First-principles data

Crystal & Symmetry & Functional & Calculated VBM–CBM gap [eV] \\
\hline
Sc$_{8}$Se$_{3}$ & R$\bar{3}$m & rev-vdW-DF2 & 0.0 \\